First-principles data

Calculations on a Lu_Hf-Cu_i pair in baddeleyite-type hafnium oxide (charge +1, spin 1/2, about C1 symmetry, nucleus: Lu with 7 O at 2.14 to 2.32 Å, part of the defect, 2.99 Å from the atom with the most spin) with HSE06 (remark: the isotropic part lacks core polarization) yield a principal ¹⁷⁵Lu hyperfine value (smallest in size) of -7.43 MHz, a principal ¹⁷⁵Lu hyperfine value (middle in size) of -8.07 MHz and a principal ¹⁷⁵Lu hyperfine value (largest in size) of -8.38 MHz.

With HSE06, we obtain for Hf on Si's site near the interface of monoclinic HfO2(001) on amorphous SiO2 (1.6 Å into the amorphous SiO2 from interface 2, at a site bonded to 4 O, Fermi level at the VBM of monoclinic HfO2, against hcp Hf and Si) (remark: one site in one model; includes a wider rearrangement of the stack; not converged with the cell's size; a hybrid's energy for a metal is a doubtful reference; not checked against measurements) a formation energy (charge -2) of 11.40 eV.

Calculations on gaseous MnEt(CO)4 (name: tetracarbonyl(ethyl)manganese) with G0W0@ωB97X-D3(BJ)//ωB97X-D3(BJ) (remark: not checked against measurements) yield a binding energy of occupied level 1 (counted from the highest, with levels of like energy grouped) of 8.1 eV, a binding energy of occupied level 2 (counted from the highest, with levels of like energy grouped) of 8.3 eV, a binding energy of occupied level 3 (counted from the highest, with levels of like energy grouped) of 8.5 eV, a binding energy of occupied level 4 (counted from the highest, with levels of like energy grouped) of 9.0 eV, a binding energy of occupied level 5 (counted from the highest, with levels of like energy grouped) of 12.9 eV and a binding energy of occupied level 6 (counted from the highest, with levels of like energy grouped) of 13.8 eV.

Calculations on an In_Ga-Mg_Ga pair in wurtzite gallium nitride (defect charge 0, electron spin 1/2, point symmetry ~C1) with DD-PBE0 on HSE06 geometries (remark: may not be the lowest state of this charge; the cell is far too small for this state; sensitive to the k-mesh) yield a net spin on all the Ga atoms of -0.06 electrons, a net spin on all the In atoms of 0.00 electrons, a net spin on all the Mg atoms of 0.00 electrons and a net spin on all the N atoms of 1.05 electrons.

Calculations on NH2 adsorbed on chlorinated α-Al2O3(0001), with 5.1 terminal Cl and 5.1 bridging OH per nm² (coverage 0.73 per nm², intact) with r2SCAN+rVV10 (remark: at best metastable, as a reacted form is lower in r2SCAN+rVV10) yield a deformation energy of the surface of 0.77 eV, a deformation energy of the adsorbate of 0.02 eV, an interaction energy of the deformed adsorbate and surface of -2.09 eV, a nonlocal dispersion term of the adsorption energy of -0.16 eV, a zero-point energy change on adsorption of 0.18 eV and a highest harmonic wavenumber of the adsorbate of 3533 cm-1.

Calculations on C6H6 on (110)-oriented tetragonal MoSi2 with a mixed Mo/Si terminating layer with detailed balance with unit sticking on r2SCAN+rVV10//rev-vdW-DF2 (remark: the same calculation in rev-vdW-DF2 missed its lab check on binding energies) yield a log10 of the desorption rate constant in s⁻¹ (200 °C) of 7.4, a log10 of the desorption rate constant in s⁻¹ (300 °C) of 8.7 and a log10 of the desorption rate constant in s⁻¹ (400 °C) of 9.6.

With r2SCAN ΔSCF on r2SCAN+rVV10 geometries, we obtain for an O atom (bonded to 2 H, and to W of the surface) of intact adsorbed H2O on bare W(110) (coverage 0.88 per nm²) (remark: not checked against measurements) a core-level O 1s binding-energy shift (relative to O bonded to 2 H in gaseous H2O, after adding the adsorbate-free surface's work function) of -1.25 eV, an initial-state part of the O 1s shift (relative to O bonded to 2 H in gaseous H2O, after adding the adsorbate-free surface's work function) of 2.67 eV and a final-state (screening) part of the O 1s shift (relative to O bonded to 2 H in gaseous H2O, after adding the adsorbate-free surface's work function) of -3.92 eV.

Calculations on a B_Al-Sc_Al pair in 2H-aluminum nitride (charge +1, Cs symmetry, local vibrational mode: the 2nd highest of 2) with HSE06 at r2SCAN's lattice yield a harmonic wavenumber of 990 cm-1.

With r2SCAN, we obtain for C bound to the Ti vacancy in AlTiN2 (space group I4_1/amd) (C next to 1 N, one Al atom moved from its own site to a site of Ti, host N displaced off the lattice sites, including the vacancy's formation, C taken from diamond, removed Ti referred to the pure element) (remark: not checked against measurements; a site further from the vacancy may bind it more) a solution energy (without zero-point energy) of 6.87 eV.

Calculations on one adsorbed Ir atom on an Pt(100) substrate with transition-state theory on r2SCAN+rVV10 (remark: this method missed its lab check on barriers; functionals disagree on its spin) yield a rate per path of hopping in the easiest direction (25 °C) of 1.1e-12 s⁻¹, a rate per path of hopping in the easiest direction (100 °C) of 8.4e-08 s⁻¹, a rate per path of hopping in the easiest direction (250 °C) of 0.032 s⁻¹ and a rate per path of hopping in the easiest direction (400 °C) of 39 s⁻¹.

With r2SCAN+rVV10//rev-vdW-DF2, we obtain for the elementary reaction AlCpCl2* → AlCpCl* + Cl* at the Al/Ru-terminated (110) face of RuAl (remark: the same calculation in rev-vdW-DF2 missed its lab check; the slab's lower magnetic state isn't used; the top lies below the separated reactants or products) an energy of the transition state relative to the gas-phase reactant of -3.38 eV.

With r2SCAN on r2SCAN+rVV10 geometries, we obtain for a surface Mo atom (bonded to 10 Mo, and to F and Si of the adsorbate; level with the adsorbate-free surface's top heavy atom) beside intact adsorbed SiF2 on pristine Mo(110) (adsorbed at a surface density of 0.89 × 10¹⁴ per cm²) a Bader charge of Mo (ground state) of 0.16 e and a Bader charge of Mo (with the core hole, counting its charge) of -0.28 e.